{"formula": "Pb₂ZrTiO₆", "sg": "#160", "case": "ruthenium replacing zirconium", "xc": "r2SCAN", "distance from the Ru atom to its nearest neighbour, O (charge +4) [Å]": 1.82, "displacement of the Ru atom from the lattice site (charge +4) [Å]": 0.20, "distance from the Ru atom to its nearest neighbour, O (charge +3) [Å]": 1.82, "displacement of the Ru atom from the lattice site (charge +3) [Å]": 0.17, "distance from the Ru atom to its nearest neighbour, O (charge +2) [Å]": 1.84, "displacement of the Ru atom from the lattice site (charge +2) [Å]": 0.15}
{"formula": "β-Si₃N₄(101̄0) with 4.5 NH₂/nm² and 4.5 NH/nm²", "case": "band of the twist of NH2 bonded to Hf and Si (mixed with the wag of NH2 bonded to Hf and Si; rock of CH3 bonded to N; one mode per cell) at the reacting site after the step N-H* + Hf(NMe2)4 → N-Hf(NMe2)3* + HNMe2, 1.3 nm² surface cell", "xc": "rev-vdW-DF2", "remark": "such values missed their lab check in r2SCAN+rVV10; the product may have lower forms", "harmonic wavenumber [cm-1]": 1063}
{"formula": "hydroxylated monoclinic HfO2(-111), with 2.3 terminal OH and 2.3 bridging OH per nm²", "case": "band of the rock of CH2 bonded to C and Si (mixed with the rock of CH3 bonded to C; rock of CH2 bonded to two C; the higher in wavenumber of 2 such; one mode per cell) at the reacting site after the step O-H* + Si(nPr)Cl3 → O-Si(nPr)Cl2* + HCl, 1.3 nm² cell", "xc": "PBEsol", "remark": "not checked against measurements; the product may have lower forms", "infrared intensity (per cell, field normal to the surface) [km/mol]": 2.5}
{"formula": "Ru₂Al₃", "sg": "#139", "case": "Cᵢ diffusion, highest saddle point on the [001] migration path, C adjacent to 2 Ru and 2 Al", "xc": "r2SCAN", "shortest C-Ru distance [Å]": 1.82, "shortest C-Al distance [Å]": 1.98, "distance of C from the nearest ideal Al site [Å]": 1.65, "length of C's hop [Å]": 1.56}
{"formula": "lone Sn atom adsorbed on H-covered Si(100)-2×1 (two H per dimer, one on each Si atom)", "case": "no reaction with the surface", "xc": "r²SCAN+rVV10", "remark": "this method missed its lab check; the intact adatom is only metastable", "binding energy against the free atom (positive if bound) [eV]": 1.04}
{"formula": "CH3OH adsorbed on Mo(321) precovered with 3.0 (CH3)3CN per nm²", "case": "1.67 nm² cell", "xc": "rev-vdW-DF2", "remark": "the layer has a lower arrangement that the search missed; the search may have missed a lower arrangement of the layer", "shortest bond from adsorbate O to surface Mo [Å]": 2.25, "longest C-H bond length within the adsorbate [Å]": 1.10, "C-O bond length within the adsorbate [Å]": 1.45, "O-H bond length within the adsorbate [Å]": 1.00}
{"formula": "Fe-doped 2H-MoSe₂ (P63/mmc) with 4.17% of Mo sites substituted (6.7×10²⁰ cm⁻³)", "case": "bulk layered crystal, periodic array of neutral dopants, at the undoped r2SCAN+rVV10 lattice, lowest competing form, site symmetry -6m2", "xc": "r²SCAN+rVV10", "remark": "not checked against measurements", "energy relative to the preferred form with site symmetry mm2 [eV]": 0.08, "mean nearest-neighbor distance of Fe [Å]": 2.424, "displacement of Fe from the lattice site [Å]": 0.00, "magnetic moment per dopant [μB]": 2}
{"formula": "reaction of RuO(NH₂)₂F₂ with NH₃ to form RuO(NH₂)₃F and HF in the gas phase", "xc": "r²SCAN-D4//ωB97X-D3(BJ)", "remark": "the same calculation in ωB97M-V missed its lab check on transition metals' reaction enthalpies", "reaction enthalpy at 298 K [kJ/mol]": 5.7}
{"formula": "(101) surface of α-cristobalite SiO₂ with 4.9 Q³ silanols per nm²", "case": "reaction O-SiH(NMe2)2* + NH3 → O-Si(NH2)(NMe2)2* + H2 (co-reactant's ligand exchange; following O-H* + SiH(NMe2)3 → O-SiH(NMe2)2* + HNMe2; the grafted Si is bonded to one O of the surface), cell area 1.63 nm²", "xc": "r²SCAN+rVV10", "remark": "charges from the smooth valence density", "Bader charge of the reacting O atom at the transition state [e]": -1.47, "Bader charge of the reacting Si atom at the transition state [e]": 3.10, "Bader charge of the reacting N atom at the transition state [e]": -1.52}
{"formula": "F dopant at the O site of amorphous In-Ga-O with cation ratio In:Ga = 3:1", "case": "parent site O, CN = 4: Ga (2.01 Å), In (2.07, 2.08, 2.28 Å)", "xc": "HSE06", "remark": "a learned potential made the glass; not checked against measurements; one site in one model", "Fermi level, counted upwards from the conduction band minimum, at which the ion takes two electrons and parts into a neutral O vacancy and a distant ion (charge +1) [eV]": 0.63}
{"formula": "Ru(101̄0) at a terrace loading of 1.1 F/nm²", "case": "etch step *RuF3 + *F → RuF4(g) (the Ru is an adatom, and takes F from the terrace), 0.92 nm² supercell", "xc": "r²SCAN+rVV10", "remark": "r2SCAN+rVV10's magnetism here may be an artefact; the initial surface has a lower form", "zero-point correction to the activation barrier [eV]": -0.01}
{"formula": "MgO", "sg": "#225", "case": "platinum replacing magnesium, charge +2, atom: Mg with 6 O at 2.05 to 2.14 Å, 3.0 Å from the defect", "xc": "r²SCAN ΔSCF", "remark": "such values missed their lab check, which had only other elements; the frozen core may make Mg's shifts 10 to 20% too large", "core-level Mg 2p binding-energy shift (relative to the perfect crystal) [eV]": 0.81, "initial-state part of the Mg 2p shift (relative to the perfect crystal) [eV]": 0.84, "final-state (screening) part of the Mg 2p shift (relative to the perfect crystal) [eV]": -0.03}